SrPtSn₃ (Fmm2); DFT (PBEsol); elastic Debye temperature 169.4 K
SrCa8Bi6 (R-3); DFT (PBEsol); elastic Debye temperature 139.9 K